formula  system  theory  remark  Einstein frequency along the stiffest axis (all other atoms fixed) [cm⁻¹]  Einstein wavenumber along the intermediate principal axis (all other atoms fixed) [cm⁻¹]  Einstein-oscillator wavenumber ν̃_E for one atom vibrating along its axis of smallest force constant in an otherwise rigid lattice [cm⁻¹]
GaN  interstitial beryllium next to aluminum at the gallium position, charge +2, Cs symmetry, atom: the defect's Be, with 3 N, 1 Al and 5 Ga as neighbours  r²SCAN  further local modes may be missing  754  721  502